Calculations on S-site Fe in free-standing 2H-MoS2 single layer with r2SCAN+rVV10 (remark: such values missed their lab check) yield a (+/0) defect level above the top of the valence band of 0.63 eV, a (+/0) defect level below the bottom of the conduction band of 1.14 eV, a position of the +1/0 defect transition level relative to E_vac of -5.53 eV, a (0/−) defect level above the top of the valence band of 1.62 eV, a (0/−) defect level below the bottom of the conduction band of 0.15 eV and a position of the 0/-1 defect transition level relative to E_vac of -4.54 eV.
Calculations on an AbA-BcB-CaC-stacked WSe2/MoSe2/WSe2 heterotrilayer (bottom layer first) (site order bottom to top, uppercase = anion, coherently strained layers) with rev-vdW-DF2 (remark: not checked against measurements) yield a vacuum-aligned VBM (upper-side vacuum) of -5.241 eV and a conduction band edge with respect to the vacuum level above the slab of -4.155 eV.
Calculations on decomposition of adsorbed CHCHCHC(C)C to adsorbed CHCHCH and adsorbed CCC on Ni/Si-terminated NiSi(111) with optB88-vdW//rev-vdW-DF2 (remark: not checked against measurements) yield a reaction energy E_rxn, non-interacting separate adsorbates of -0.57 eV.
Calculations on an O atom (neighbours Ga at 1.80 Å (which has 4 O), Zn at 2.06 Å (5 O), In at 2.09 Å (6 O)) in amorphous In-Ga-Zn oxide (In:Ga:Zn = 2:2:1) (defect-free, quenched sample 4, 1 eV broadening, energy scale calibrated to ZnO's measured peak) with r2SCAN with a full core hole (remark: such values missed their lab check; a learned potential made the glass) yield a photon energy at which the O K-edge absorption cross section first reaches 0.25 Mb of 531.63 eV, an E_centroid (O K-edge XAS, 528–548 eV) of 538.69 eV, an O K-edge XAS peak position (1st of 3 peaks) of 533.9 eV, an O K-edge NEXAFS peak energy (2nd peak out of 3) of 539.3 eV and an energy of the 3rd of 3 peaks in the O K-edge XAS spectrum of 544.6 eV.
Calculations on (In, Ta)-codoped t-HfO2 (P42/nmc) with dopants on 12.5% and 12.5% of cation sites, respectively (stress-free, Hf24In4Ta4O64 SQS supercell, one configuration) with r2SCAN+rVV10 (remark: the tetragonal cell is distorted, and is tetragonal only on average) yield an effective coordination number around O of 3.1 and a d_mean(O), bond length of 2.111 Å.
With rev-vdW-DF2 on r2SCAN+rVV10 geometries, we obtain for one H2 molecule in borophosphosilicate glass with three B and two P to 14 Si (modelled as Si28B6P4O75) (at one cell's lowest site, centred 2.75 Å from the nearest atom of the undisturbed glass, closest contact H to O 2.51 Å) (remark: not checked against measurements; the glass is a bond-switching model) a dissolution energy (referenced to the free gas, negative if favorable) of -0.14 eV.
Calculations on the elementary step *(CH3)3CNH → *(CH3)3CN + *H on tetragonal-phase MoSi2(110) with mixed Mo/Si termination with rev-vdW-DF2 (remark: not checked against measurements) yield a reaction energy E_rxn, non-interacting separate adsorbates of -0.64 eV.
Calculations on a surface Si atom (bonded to 3 O, and to F of the adsorbate; 0.9 Å below the adsorbate-free surface's top heavy atom) beside reacted NF3 (split into FNO (with O from the slab, with no bond to the surface) and 2 × F (on Si)) on dehydrated a-SiO2 (strained, exposed Si sites, 1.4 free OH nm⁻²) (θ = 0.69 nm⁻²) with r2SCAN+rVV10 (remark: one small patch, and a learned potential made the glass; the surface is metastable, as it has a lower form; other products may be lower) yield a shortest Si–O bond length of 1.62 Å, a maximum Si–O bond length of 1.64 Å and a d(Si–F_ads) of 1.57 Å.
With transition-state theory on r2SCAN+rVV10, we obtain for the reaction H* + H* → H2(g) (recombinative desorption) at neighbouring atoms of two dimers in one row (Si-H and Si-H) on Si(001)-(2×1):H with a single Sb atom directly beneath the reaction site (lateral cell area of 2.36 nm²) (remark: this method missed its lab check on barriers; its electronic state is in doubt) a lg(k/s⁻¹) at 400 °C of 2.3, a lg(k/s⁻¹) at 600 °C of 4.8, a lg(k/s⁻¹) at 800 °C of 6.4 and a lg(k/s⁻¹) at 1000 °C of 7.5.
Calculations on a C atom occupying a Si lattice site (C_Si) in β-silicon nitride (space group #176) (neutral defect, directionally averaged) with HSE06 (partly with r2SCAN force constants) + T-matrix and Boltzmann transport (remark: the same calculation in r2SCAN missed its lab check; this method makes the pure crystal's conductivity far too high; a defect's relative effect may be much too large) yield a defect concentration for a 10% reduction in lattice thermal conductivity at 300 K of 3.1e+19 per cm³ and a defect concentration for a 50% reduction in lattice thermal conductivity at 300 K of 5e+20 per cm³.
With a mean-field microkinetic model on r2SCAN+rVV10//rev-vdW-DF2 (worse than guessing on published processes), we obtain for thermal-mode ALD Ir on Ir(111) (precursor: IrCl3, co-reactant: HCOOH) (doses: 10 Pa for 2 s then 100 Pa for 10 s, with 5 s purges) (remark: this model missed its lab check; unlimited, CVD-like growth from an endless supply of gas) a net growth per cycle (GPC) of Ir at 300 °C of 4.3 atoms/nm² and a net growth per cycle (GPC) of Ir at 400 °C of 92 atoms/nm².
With r2SCAN+rVV10//rev-vdW-DF2, we obtain for Ta3I7 (space group Cmce) (remark: not checked against measurements) a Gibbs energy of formation, harmonic approximation, 200 °C, I2 pressure 1 bar, from solid Ta of -0.528 eV per atom, a Gibbs energy of formation, harmonic approximation, 300 °C, I2 pressure 1 bar, from solid Ta of -0.469 eV per atom and a Gibbs energy of formation, harmonic approximation, 400 °C, I2 pressure 1 bar, from solid Ta of -0.411 eV per atom.
Calculations on the dissociation of CoOF into CoO and F in the gas phase with ωB97M-V//ωB97X-D3(BJ) (remark: not checked against measurements) yield a D_0 of 4.92 eV.
With r²SCAN, we obtain for interstitial Ru (Ru_i) in diamond-cubic germanium a Bader charge of the Ru atom in charge state -1 of -0.37 e.
With HSE06 on r2SCAN geometries, we obtain for SnO2 (P42/mnm) with Ta on 6.25% of the Sn sites (1.7×10²¹ cm⁻³) (periodic array of neutral dopants, at the undoped r2SCAN lattice, no spin-orbit coupling) (remark: not checked against measurements) a Fermi level relative to the conduction band minimum of the undoped host at the same electron concentration with a jellium background of 1.672 eV.
Calculations on an O atom (bonded to 2 In and 1 Ga at 1.84 to 2.12 Å) in low-density non-crystalline InGaZnO4 (mass density 5.53 g/cm³) (pristine structure from quench run 5) with HSE06 on r2SCAN geometries (remark: such values missed their lab check; a learned potential made the glass) yield a ¹⁷O quadrupolar coupling constant C_Q of 5.15 MHz.